Relaxed structures from a DFT study of these cases:
- an O vacancy with added 2 H near the interface of Al2O3 on Al0.25Ga0.75N(0001)
- an O vacancy near the interface of Al2O3 on Al0.25Ga0.75N(0001)

They can include metastable forms and reference structures, such as a clean host or a free molecule. Learned potentials proposed many of the starting structures, and made any amorphous part.

A periodic cell (Al71Ga56H6N75O78, charge +1, net moment 1 μB), relaxed in r2SCAN:
286
Lattice="11.4785 0 0 -0.4415 11.47 0 -0.3357 -0.4538 23.5157" pbc="T T T"
N 3.487 0.89 0.02
N 5.574 3.182 0.041
N 2.525 4.006 0.13
N 10.943 4.799 0.122
N 7.837 5.499 0.068
N 0.799 10.092 0.065
N 0.351 1.684 0.201
N 8.716 2.401 0.155
N 4.706 6.296 0.209
N 6.914 8.596 0.189
N 6.531 0.165 0.321
N 1.729 7.084 0.283
N 10.033 7.848 0.334
N 3.941 9.33 0.262
N 9.11 10.925 0.339
Al 5.171 1.46 0.731
Ga 2.175 2.183 0.726
Ga 7.344 3.723 0.692
Ga 10.469 3.007 0.752
Ga 4.318 4.467 0.772
Ga 1.213 5.258 0.812
Ga 9.563 6.003 0.817
Ga 6.534 6.766 0.787
Ga 2.559 10.627 0.766
Ga 10.953 11.34 0.814
Al 8.277 0.721 0.887
Al 3.479 7.574 0.854
Ga 0.348 8.355 0.857
Ga 8.659 9.095 0.907
Al 5.66 9.838 0.868
N 5.163 1.386 2.675
N 2.144 2.163 2.702
N 10.507 2.965 2.706
N 7.39 3.722 2.692
N 4.307 4.486 2.732
N 6.513 6.794 2.743
N 3.388 7.556 2.742
N 2.543 10.664 2.727
N 8.231 0.677 2.766
N 1.229 5.301 2.762
N 9.602 6.01 2.772
N 0.383 8.303 2.799
N 8.713 9.086 2.824
N 5.652 9.887 2.754
N 10.939 11.366 2.757
Al 6.493 0.177 3.346
Al 3.434 0.927 3.338
Ga 5.63 3.185 3.317
Ga 2.536 3.97 3.34
Ga 0.356 1.693 3.355
Ga 8.728 2.469 3.353
Ga 10.941 4.74 3.378
Ga 7.821 5.497 3.362
Ga 4.743 6.279 3.356
Al 1.671 7.04 3.377
Ga 10.058 7.805 3.386
Ga 6.942 8.574 3.413
Ga 3.861 9.361 3.352
Ga 0.8 10.11 3.401
Ga 9.154 10.885 3.399
N 6.512 0.162 5.25
N 3.396 0.885 5.258
N 0.302 1.709 5.316
N 8.778 2.461 5.314
N 5.636 3.196 5.276
N 2.53 3.964 5.295
N 10.921 4.692 5.34
N 7.802 5.531 5.321
N 4.785 6.302 5.32
N 1.652 7.026 5.277
N 10.023 7.832 5.341
N 3.835 9.38 5.308
N 0.818 10.116 5.35
N 6.979 8.548 5.368
N 9.161 10.822 5.357
Ga 8.276 0.666 5.926
Ga 5.167 1.413 5.902
Ga 2.088 2.178 5.94
Al 10.497 2.946 5.946
Ga 7.406 3.712 5.904
Ga 4.308 4.484 5.874
Ga 1.214 5.243 5.947
Ga 9.605 6.014 5.909
Al 6.521 6.794 5.913
Ga 3.415 7.575 5.907
Ga 0.337 8.317 5.938
Al 8.72 9.071 5.943
Ga 5.628 9.852 5.926
Al 2.542 10.622 5.927
Ga 11.379 -0.094 5.96
N 4.257 4.46 7.816
N 6.523 6.784 7.815
N 2.56 10.592 7.831
N -0.07 -0.067 7.923
N 8.277 0.685 7.889
N 5.155 1.42 7.858
N 2.048 2.209 7.922
N 10.491 2.891 7.862
N 7.431 3.666 7.86
N 1.246 5.213 7.931
N 9.625 5.998 7.853
N 3.417 7.617 7.864
N 0.337 8.302 7.893
N 8.729 9.074 7.854
N 5.586 9.849 7.888
Ga 5.62 3.213 8.429
Ga 7.855 5.481 8.416
Ga 4.721 6.266 8.361
Ga 6.498 0.172 8.511
Ga 3.387 0.908 8.507
Al 0.322 1.673 8.537
Al 8.745 2.424 8.46
Al 2.56 3.947 8.472
Ga 10.905 4.704 8.505
Ga 1.669 7.04 8.505
Ga 10.05 7.774 8.507
Ga 6.947 8.59 8.474
Al 3.849 9.367 8.473
Ga 0.798 10.082 8.533
Ga 9.184 10.869 8.501
N 8.776 2.436 10.349
N 4.704 6.233 10.278
N 5.596 3.248 10.375
N 2.635 3.955 10.387
N 7.846 5.476 10.36
N 3.85 9.408 10.377
N 9.198 10.859 10.45
N 6.458 0.173 10.479
N 3.361 0.877 10.482
N 0.293 1.668 10.491
N 10.871 4.688 10.489
N 1.693 7.021 10.493
N 10.055 7.741 10.462
N 6.908 8.614 10.48
N 0.836 10.034 10.504
Ga 6.472 6.736 10.799
Ga 7.404 3.676 10.902
Ga 1.232 5.188 10.892
Ga 3.498 7.593 10.948
Ga 5.119 1.491 11.025
Al 10.453 2.917 11.044
Al 4.358 4.527 10.972
Ga 8.752 9.085 11.009
Al 5.57 9.893 11.039
Ga 8.276 0.662 11.077
Ga 2.072 2.21 11.063
Ga 0.336 8.247 11.142
Al 2.538 10.591 11.109
Ga -0.07 -0.186 11.173
Ga 9.529 5.998 11.168
H 6.427 6.463 12.435
H 8.307 0.678 12.612
O 7.341 3.369 12.747
O 4.719 4.747 12.741
O 1.19 5.003 12.729
O 4.032 7.513 12.736
H 6.776 7.395 12.825
O 9.146 9.035 12.831
O 5.305 9.953 12.791
O 4.741 2.001 12.861
O 10.409 2.98 12.872
O 2.57 10.787 12.898
O 1.869 2.424 12.992
O 8.939 6.17 13.014
O -0.228 10.79 12.994
O 0.254 7.9 13.058
Al 5.702 3.373 13.626
Al 8.766 2.852 13.748
Al 0.514 3.58 13.666
Al 8.336 7.758 13.671
Al 4.03 6.06 13.769
Al 0.847 6.387 13.79
Al 5.215 8.446 13.834
Al 4.104 10.863 13.887
Al 3.321 2.2 13.985
Al 10.664 9.275 13.951
Al 1.603 -0.272 14.174
O 8.714 1.292 14.635
O -0.378 5.352 14.563
O 2.456 6.238 14.621
O 6.987 8.611 14.726
O 4.158 3.556 14.844
Al 9.323 5.697 14.81
O 5.179 6.851 14.837
O 5.594 0.428 14.866
O 3.168 0.671 14.949
O 4.172 9.404 14.937
O 9.622 7.61 15.007
O 0.481 0.828 15.085
O 6.697 2.926 15.089
O 9.022 3.957 15.052
O 0.754 9.68 15.11
O 9.501 10.218 15.133
Al 10.202 0.476 15.268
O 0.879 3.382 15.399
Al 7.085 1.118 15.473
O 7.522 5.864 15.532
Al 8.025 9.598 15.877
Al 6.543 7.265 16.021
Al 7.495 4.147 16.195
Al -0.108 4.764 16.318
Al 4.57 0.796 16.395
Al 2.364 6.391 16.403
O 7.286 11.046 16.453
Al 0.573 1.964 16.573
Al 4.347 3.887 16.59
Al 4.011 9.087 16.64
O 2.51 8.134 16.74
O 10.329 1.313 16.789
O 9.751 5.701 16.806
O 0.729 6.207 16.788
Al 0.981 9.14 16.771
Al 9.664 7.483 16.933
O 7.989 8.184 16.96
O 6.189 1.395 17.077
O 3.817 2.287 17.128
O 5.927 4.444 17.229
O 5.309 7.959 17.203
O 3.262 5.148 17.265
O 10.799 8.814 17.298
O 3.976 10.722 17.345
O -0.187 3.445 17.55
O 8.495 3.718 17.667
Al 7.178 0.331 17.981
O 1.531 1.349 18.002
Al 9.627 2.411 17.964
O 1.565 9.834 18.353
Al 9.076 5.26 18.563
O 8.508 1.145 18.679
Al 3.263 2.254 18.817
O 9.722 7.132 18.849
Al 5.072 7.596 18.941
Al 10.283 9.246 18.98
Al 1.53 -0.061 19.111
Al 5.885 4.558 19.061
O 5.914 10.738 19.123
O 2.109 3.622 19.196
Al 2.92 5.247 19.247
O 3.747 8.758 19.224
O 8.682 10.041 19.198
O -0.626 10.952 19.186
Al 0.287 3.4 19.343
O 4.642 5.935 19.289
O 1.674 6.582 19.329
Al 4.101 10.605 19.26
O 3.399 0.55 19.493
O 10.582 2.089 19.487
O 4.784 3.201 19.525
O 10.643 4.868 19.487
Al 1.944 8.388 19.513
Al 9.863 0.423 19.584
O 7.525 5.138 19.572
Al -0.19 6.596 19.703
Al 7.117 9.619 19.735
O 6.5 8.027 19.796
O 0.117 8.447 19.947
O 1.581 -0.337 21.026
O 6.706 2.001 21.215
O 0.548 3.559 21.219
O 3.033 5.062 21.173
O 3.98 10.536 21.201
O 9.296 0.538 21.302
O 2.051 8.595 21.333
O 3.395 2.223 21.435
Al 5.219 2.859 21.423
O 5.783 4.689 21.413
O 8.928 3.775 21.471
Al 7.583 5.053 21.518
O 10.809 6.301 21.461
O 7.237 9.68 21.503
Al 3.174 0.393 21.562
O 8.011 6.85 21.604
O 4.816 7.568 21.587
O 10.017 9.204 21.619
Al 0.473 9.524 21.634
Al 10.584 4.475 21.728
Al 8.323 2.045 21.776
Al 2.235 3.576 21.768
Al 6.619 7.999 21.761
Al 4.46 5.823 21.86
Al 3.664 8.927 21.919
Al 9.618 7.469 22.025
Al 8.747 10.404 22.038
H 0.009 1.203 22.695
H 6.226 -0.308 22.811
H 1.359 6.651 22.778

A periodic cell (Al71Ga56H6N75O78), relaxed in r2SCAN:
286
Lattice="11.4785 0 0 -0.4415 11.47 0 -0.3357 -0.4538 23.5157" pbc="T T T"
N 3.488 0.888 0.017
N 5.574 3.179 0.035
N 2.526 4.003 0.124
N 10.945 4.796 0.113
N 7.84 5.497 0.064
N 0.799 10.09 0.063
N 0.352 1.681 0.196
N 8.718 2.399 0.151
N 4.708 6.292 0.205
N 6.917 8.595 0.184
N 6.532 0.163 0.316
N 1.731 7.082 0.279
N 10.035 7.846 0.33
N 3.945 9.328 0.259
N 9.111 10.923 0.331
Al 5.171 1.457 0.728
Ga 2.176 2.179 0.723
Ga 10.471 3.005 0.748
Ga 7.345 3.72 0.688
Ga 4.319 4.464 0.769
Ga 1.215 5.255 0.806
Ga 9.566 6.001 0.812
Ga 6.536 6.764 0.782
Al 3.481 7.573 0.85
Ga 2.562 10.623 0.763
Ga 10.953 11.338 0.81
Al 8.278 0.718 0.883
Ga 0.35 8.352 0.854
Ga 8.661 9.094 0.902
Al 5.662 9.835 0.864
N 5.163 1.383 2.67
N 2.144 2.16 2.697
N 10.507 2.962 2.7
N 7.389 3.718 2.684
N 4.306 4.482 2.725
N 6.514 6.791 2.735
N 3.388 7.553 2.735
N 5.652 9.884 2.748
N 2.543 10.661 2.723
N 8.231 0.674 2.761
N 1.23 5.298 2.756
N 9.603 6.008 2.764
N 0.384 8.3 2.794
N 8.714 9.084 2.816
N 10.939 11.363 2.752
Al 6.493 0.173 3.345
Al 3.434 0.924 3.336
Ga 5.629 3.183 3.316
Ga 2.537 3.967 3.34
Ga 0.355 1.69 3.354
Ga 8.727 2.466 3.351
Ga 10.941 4.737 3.377
Ga 7.822 5.493 3.357
Ga 4.742 6.275 3.352
Al 1.672 7.038 3.376
Ga 10.058 7.802 3.385
Ga 6.943 8.571 3.408
Ga 3.862 9.357 3.352
Ga 0.799 10.107 3.4
Ga 9.153 10.881 3.399
N 6.511 0.158 5.245
N 3.395 0.881 5.252
N 0.3 1.706 5.312
N 8.777 2.458 5.307
N 5.634 3.193 5.269
N 2.529 3.96 5.291
N 10.92 4.689 5.333
N 7.802 5.527 5.309
N 4.782 6.297 5.307
N 1.652 7.023 5.273
N 10.022 7.83 5.335
N 3.834 9.375 5.303
N 0.816 10.113 5.345
N 6.979 8.543 5.356
N 9.16 10.817 5.352
Ga 8.276 0.664 5.925
Ga 5.166 1.411 5.902
Ga 2.086 2.174 5.941
Al 10.494 2.944 5.947
Ga 7.404 3.71 5.907
Ga 4.308 4.484 5.88
Ga 1.212 5.241 5.949
Ga 9.602 6.012 5.909
Al 6.519 6.788 5.906
Ga 3.417 7.567 5.913
Ga 0.336 8.313 5.941
Al 8.715 9.066 5.947
Ga 5.63 9.844 5.929
Al 2.542 10.617 5.926
Ga 11.377 -0.098 5.963
N 4.253 4.458 7.814
N 9.624 5.999 7.842
N 6.52 6.774 7.788
N 2.557 10.589 7.825
N -0.074 -0.072 7.922
N 8.277 0.683 7.881
N 5.153 1.418 7.853
N 2.043 2.203 7.918
N 10.487 2.889 7.86
N 7.426 3.663 7.853
N 1.241 5.21 7.925
N 3.42 7.609 7.862
N 0.336 8.299 7.892
N 8.721 9.067 7.851
N 5.588 9.838 7.882
Ga 5.617 3.213 8.436
Ga 7.845 5.49 8.426
Ga 4.74 6.264 8.392
Ga 6.498 0.164 8.501
Ga 3.386 0.903 8.507
Al 0.315 1.67 8.54
Al 8.738 2.424 8.463
Al 2.556 3.946 8.469
Ga 10.896 4.706 8.509
Ga 1.671 7.036 8.509
Ga 10.045 7.773 8.51
Ga 6.937 8.554 8.502
Al 3.849 9.362 8.47
Ga 0.796 10.079 8.539
Ga 9.177 10.859 8.503
N 8.768 2.432 10.348
N 7.857 5.473 10.333
N 4.71 6.223 10.287
N 5.587 3.249 10.38
N 2.617 3.946 10.376
N 3.847 9.409 10.365
N 9.192 10.854 10.447
N 6.461 0.169 10.457
N 3.36 0.873 10.478
N 0.285 1.664 10.494
N 10.866 4.689 10.488
N 1.689 7.019 10.493
N 10.051 7.748 10.461
N 6.896 8.578 10.473
N 0.834 10.034 10.507
Ga 7.4 3.696 10.899
Ga 1.225 5.186 10.893
Ga 3.512 7.585 10.932
Ga 5.125 1.482 11.02
Al 10.442 2.919 11.043
Al 4.335 4.527 10.977
Ga 6.469 6.675 11.047
Ga 8.726 9.079 11.013
Al 5.579 9.883 11.021
Ga 8.269 0.66 11.075
Ga 2.068 2.203 11.056
Ga 0.331 8.246 11.145
Al 2.541 10.585 11.112
Ga -0.08 -0.196 11.183
Ga 9.506 6.009 11.161
H 6.402 6.013 12.435
H 8.291 0.663 12.611
O 7.324 3.362 12.741
O 1.163 4.992 12.73
O 4.044 7.55 12.715
O 4.564 4.674 12.766
H 6.76 7.982 12.786
O 9.14 9.065 12.834
O 5.303 10.028 12.76
O 4.753 1.96 12.86
O 10.398 2.984 12.873
O 2.561 10.791 12.9
O 1.872 2.408 12.992
O 8.901 6.238 13.008
O -0.238 10.787 13.007
O 0.253 7.902 13.057
Al 5.683 3.363 13.624
Al 0.518 3.555 13.649
Al 8.209 7.827 13.626
Al 4.057 6.107 13.736
Al 8.746 2.876 13.759
Al 0.856 6.391 13.781
Al 5.339 8.46 13.754
Al 4.118 10.859 13.874
Al 3.331 2.169 13.974
Al 10.629 9.255 13.962
Al 1.158 11.182 14.177
O 8.722 1.31 14.639
O -0.392 5.419 14.578
O 2.473 6.243 14.604
Al 9.307 5.763 14.77
O 5.22 6.861 14.81
O 6.991 8.668 14.841
O 5.598 0.427 14.879
O 4.185 3.47 14.876
O 4.22 9.385 14.891
O 3.169 0.654 14.959
O 9.027 4.01 15.036
O 9.583 7.653 15.009
O 0.49 0.833 15.092
O 6.728 2.937 15.082
O 0.755 9.672 15.12
O 9.511 10.235 15.161
Al 10.207 0.489 15.266
O 0.843 3.396 15.388
Al 7.089 1.126 15.479
O 7.534 5.895 15.578
Al 8.053 9.616 15.939
Al 6.544 7.295 16.032
Al 7.509 4.17 16.189
Al -0.127 4.785 16.309
Al 4.564 0.791 16.39
Al 2.382 6.383 16.384
O 7.31 11.08 16.482
Al 0.57 1.976 16.573
Al 4.356 3.862 16.599
Al 4.031 9.079 16.582
O 2.53 8.13 16.731
O 10.329 1.323 16.792
O 9.763 5.724 16.841
O 0.758 6.191 16.807
Al 0.996 9.128 16.773
Al 9.66 7.498 16.93
O 8.008 8.211 17.037
O 6.179 1.407 17.083
O 3.809 2.272 17.151
O 5.933 4.429 17.233
O 5.303 7.957 17.211
O 3.277 5.14 17.262
O 10.817 8.802 17.313
O 3.98 10.702 17.331
O -0.185 3.458 17.553
O 8.505 3.729 17.665
Al 7.173 0.357 17.993
O 1.52 1.353 18.014
Al 9.63 2.419 17.969
O 1.578 9.828 18.358
Al 9.084 5.272 18.565
O 8.506 1.163 18.699
Al 3.266 2.248 18.833
O 9.733 7.152 18.889
Al 5.069 7.595 18.941
Al 10.279 9.227 18.992
Al 1.529 -0.067 19.107
Al 5.892 4.555 19.056
O 5.913 10.742 19.121
O 2.115 3.623 19.202
Al 2.925 5.248 19.237
O 8.687 10.052 19.213
Al 4.098 10.593 19.243
O -0.624 10.941 19.186
Al 0.293 3.399 19.338
O 4.647 5.931 19.293
O 1.681 6.583 19.342
O 3.751 8.751 19.256
O 3.4 0.539 19.49
O 10.589 2.087 19.488
O 4.793 3.198 19.533
O 10.644 4.868 19.506
Al 1.952 8.388 19.522
Al 9.868 0.421 19.581
O 7.529 5.139 19.575
Al -0.179 6.599 19.713
Al 7.116 9.618 19.724
O 6.498 8.026 19.798
O 0.131 8.453 19.962
O 1.583 -0.34 21.026
O 6.709 1.996 21.216
O 0.552 3.553 21.218
O 3.037 5.059 21.172
O 3.986 10.537 21.203
O 9.305 0.539 21.303
O 2.056 8.592 21.345
O 3.395 2.217 21.426
Al 5.223 2.857 21.421
O 5.788 4.686 21.417
O 8.929 3.772 21.469
Al 7.585 5.052 21.516
O 10.822 6.303 21.471
O 7.235 9.681 21.497
Al 3.178 0.386 21.557
O 8.014 6.848 21.603
O 4.822 7.564 21.591
O 10.015 9.202 21.617
Al 0.476 9.52 21.631
Al 10.588 4.474 21.714
Al 8.328 2.042 21.771
Al 2.238 3.573 21.761
Al 6.622 7.999 21.755
Al 4.464 5.82 21.857
Al 3.672 8.926 21.913
Al 9.622 7.467 22.02
Al 8.746 10.402 22.029
H 0.011 1.2 22.69
H 6.226 -0.311 22.806
H 1.36 6.65 22.773

A periodic cell (Al71Ga56H6N75O78, charge +1, net moment 1 μB), relaxed in r2SCAN:
286
Lattice="11.4785 0 0 -0.4415 11.47 0 -0.3357 -0.4538 23.5157" pbc="T T T"
N 3.487 0.888 0.023
N 5.572 3.182 0.042
N 2.522 4.006 0.134
N 10.943 4.8 0.128
N 7.836 5.498 0.069
N 0.798 10.092 0.069
N 0.35 1.685 0.204
N 8.716 2.401 0.159
N 4.705 6.295 0.209
N 6.912 8.595 0.19
N 6.53 0.166 0.324
N 1.728 7.084 0.286
N 10.033 7.847 0.334
N 3.94 9.329 0.263
N 9.108 10.924 0.339
Al 5.17 1.461 0.735
Ga 2.176 2.182 0.731
Ga 7.343 3.723 0.696
Ga 10.469 3.008 0.759
Ga 4.317 4.468 0.776
Ga 1.214 5.259 0.819
Ga 9.561 6.004 0.821
Ga 6.533 6.766 0.789
Ga 2.559 10.626 0.771
Ga 10.951 11.341 0.815
Al 8.277 0.722 0.891
Al 3.479 7.574 0.857
Ga 0.347 8.354 0.861
Ga 8.658 9.095 0.91
Al 5.658 9.838 0.869
N 5.165 1.392 2.679
N 2.147 2.168 2.706
N 10.507 2.97 2.711
N 7.39 3.727 2.695
N 4.309 4.491 2.735
N 6.515 6.798 2.745
N 3.39 7.559 2.744
N 2.546 10.667 2.731
N 8.232 0.682 2.77
N 1.231 5.305 2.769
N 9.602 6.014 2.774
N 0.385 8.305 2.803
N 8.715 9.089 2.826
N 5.653 9.891 2.755
N 10.941 11.369 2.758
Al 6.495 0.181 3.348
Al 3.437 0.931 3.341
Ga 5.631 3.192 3.327
Ga 2.541 3.975 3.348
Ga 0.358 1.698 3.356
Ga 8.727 2.475 3.359
Ga 10.941 4.746 3.385
Ga 7.822 5.501 3.367
Ga 4.745 6.283 3.361
Al 1.675 7.045 3.384
Ga 10.059 7.806 3.392
Ga 6.943 8.578 3.416
Ga 3.864 9.363 3.358
Ga 0.802 10.114 3.402
Ga 9.156 10.889 3.401
N 6.515 0.169 5.251
N 3.401 0.891 5.259
N 0.307 1.718 5.315
N 8.778 2.472 5.321
N 5.639 3.208 5.288
N 2.538 3.974 5.303
N 10.92 4.703 5.347
N 7.804 5.54 5.324
N 4.792 6.312 5.323
N 1.662 7.034 5.283
N 10.027 7.835 5.348
N 3.84 9.383 5.314
N 6.984 8.557 5.37
N 0.823 10.122 5.35
N 9.166 10.83 5.358
Ga 8.278 0.675 5.926
Ga 5.172 1.422 5.905
Ga 2.094 2.186 5.94
Al 10.501 2.954 5.946
Ga 7.41 3.728 5.921
Ga 4.315 4.503 5.892
Ga 1.216 5.252 5.948
Ga 9.598 6.02 5.926
Al 6.527 6.803 5.92
Ga 3.426 7.578 5.923
Ga 0.342 8.323 5.939
Al 8.725 9.079 5.945
Ga 5.633 9.86 5.931
Al 2.549 10.628 5.929
Ga 11.386 -0.086 5.957
N 4.267 4.492 7.838
N 6.536 6.804 7.815
N 2.568 10.601 7.833
N -0.058 -0.056 7.918
N 8.281 0.697 7.887
N 5.161 1.431 7.859
N 2.058 2.22 7.919
N 10.499 2.9 7.859
N 7.437 3.69 7.881
N 1.245 5.223 7.928
N 9.61 6.002 7.876
N 3.434 7.62 7.883
N 0.345 8.308 7.893
N 8.739 9.084 7.854
N 5.593 9.862 7.893
Ga 5.622 3.224 8.431
Ga 4.763 6.293 8.418
Ga 6.505 0.185 8.516
Ga 3.394 0.918 8.509
Al 0.332 1.685 8.532
Al 8.753 2.436 8.456
Al 2.563 3.963 8.465
Ga 10.905 4.712 8.503
Ga 7.832 5.513 8.477
Ga 1.679 7.046 8.504
Ga 10.057 7.781 8.504
Ga 6.955 8.598 8.484
Al 3.857 9.377 8.479
Ga 0.807 10.09 8.529
Ga 9.195 10.881 8.49
N 8.79 2.44 10.341
N 4.777 6.276 10.341
N 5.593 3.26 10.37
N 2.634 3.973 10.372
N 7.804 5.508 10.44
N 3.86 9.419 10.382
N 9.226 10.878 10.434
N 6.465 0.199 10.489
N 3.367 0.888 10.485
N 0.308 1.683 10.486
N 10.874 4.692 10.488
N 1.701 7.026 10.49
N 10.064 7.742 10.461
N 6.936 8.682 10.473
N 0.848 10.039 10.5
Ga 7.404 3.667 10.887
Al 4.357 4.55 10.947
Ga 1.235 5.197 10.891
Ga 3.506 7.599 10.947
Ga 5.122 1.511 11.035
Al 10.462 2.921 11.042
Ga 8.776 9.111 10.984
Al 5.582 9.917 11.032
Ga 8.292 0.669 11.074
Ga 2.085 2.227 11.059
Ga 6.507 6.842 11.071
Ga 0.347 8.251 11.133
Al 2.547 10.6 11.108
Ga -0.05 -0.169 11.156
Ga 9.531 5.994 11.154
H 8.375 0.615 12.606
O 7.342 3.216 12.703
O 4.623 4.721 12.707
O 1.176 5.008 12.729
O 3.955 7.495 12.759
O 9.173 9.021 12.807
O 5.304 9.921 12.784
O 4.738 2.009 12.867
O 10.416 2.974 12.873
O 2.582 10.787 12.901
O 1.871 2.431 12.99
O 8.931 6.128 13.032
O -0.205 10.803 12.979
O 0.253 7.901 13.059
H 6.838 5.139 13.37
Al 5.706 3.392 13.613
Al 8.408 7.718 13.626
Al 8.774 2.825 13.734
Al 0.518 3.577 13.669
Al 3.98 6.018 13.767
Al 0.83 6.383 13.795
Al 5.172 8.396 13.799
Al 10.696 9.301 13.921
Al 4.118 10.837 13.874
Al 3.325 2.217 13.985
H 6.553 5.355 14.024
Al 1.617 -0.252 14.173
O 8.71 1.28 14.636
O -0.381 5.338 14.58
O 2.426 6.223 14.639
O 7.006 8.489 14.57
O 5.576 0.419 14.849
O 4.15 3.585 14.847
O 5.161 6.811 14.825
Al 9.325 5.676 14.872
O 4.195 9.383 14.935
O 3.152 0.692 14.957
O 8.977 3.947 15.035
O 9.612 7.583 15.01
O 0.474 0.832 15.072
O 6.673 2.913 15.089
O 0.757 9.694 15.105
O 9.502 10.211 15.087
Al 10.201 0.468 15.26
Al 7.068 1.11 15.446
O 0.893 3.378 15.403
O 7.534 5.849 15.686
Al 8.012 9.571 15.772
Al 6.525 7.248 16.018
Al 7.471 4.105 16.227
Al -0.083 4.756 16.335
Al 4.559 0.79 16.386
Al 2.361 6.389 16.416
O 7.256 10.997 16.386
Al 0.576 1.954 16.57
Al 4.336 3.881 16.598
Al 4.002 9.081 16.639
O 2.5 8.135 16.73
O 10.334 1.296 16.783
O 9.773 5.69 16.809
O 0.734 6.199 16.822
Al 0.971 9.139 16.765
Al 9.635 7.481 16.933
O 7.958 8.211 16.903
O 6.194 1.364 17.061
O 3.819 2.279 17.133
O 5.295 7.943 17.194
O 5.912 4.401 17.256
O 3.259 5.145 17.276
O 10.784 8.809 17.285
O 3.964 10.716 17.336
O -0.186 3.426 17.55
O 8.501 3.699 17.672
Al 7.185 0.277 17.936
O 1.529 1.338 18
Al 9.626 2.388 17.958
O 1.553 9.825 18.351
O 8.508 1.104 18.641
Al 9.071 5.245 18.558
Al 3.262 2.246 18.822
O 9.699 7.127 18.835
Al 5.065 7.586 18.939
Al 10.28 9.243 18.971
Al 1.526 -0.068 19.111
Al 5.877 4.545 19.081
O 5.913 10.714 19.1
O 2.101 3.612 19.2
O 3.74 8.751 19.215
O 8.678 10.025 19.198
O -0.632 10.947 19.184
Al 0.277 3.39 19.346
Al 2.913 5.239 19.254
O 4.636 5.927 19.297
O 1.672 6.577 19.338
Al 4.098 10.598 19.255
O 3.395 0.54 19.492
O 10.564 2.08 19.487
O 4.773 3.189 19.541
O 10.64 4.864 19.475
Al 1.936 8.381 19.513
Al 9.851 0.41 19.582
O 7.524 5.125 19.573
Al -0.2 6.59 19.692
Al 7.113 9.605 19.734
O 6.496 8.014 19.791
O 0.105 8.436 19.938
O 1.575 -0.341 21.026
O 6.705 2.001 21.22
O 0.54 3.553 21.221
O 3.028 5.055 21.177
O 3.979 10.53 21.197
O 9.284 0.531 21.298
O 2.044 8.595 21.331
O 3.386 2.215 21.441
Al 5.213 2.852 21.432
O 5.781 4.686 21.41
O 8.929 3.772 21.475
Al 7.582 5.05 21.519
O 10.8 6.296 21.453
O 7.232 9.673 21.5
Al 3.17 0.386 21.564
O 8.008 6.847 21.604
O 4.811 7.566 21.586
O 10.016 9.202 21.622
Al 0.466 9.523 21.638
Al 10.582 4.473 21.738
Al 8.322 2.043 21.781
Al 2.228 3.57 21.771
Al 6.614 7.993 21.764
Al 4.456 5.819 21.86
Al 3.658 8.924 21.92
Al 9.616 7.466 22.025
Al 8.741 10.399 22.039
H 0.009 1.207 22.698
H 6.225 -0.306 22.813
H 1.358 6.649 22.781
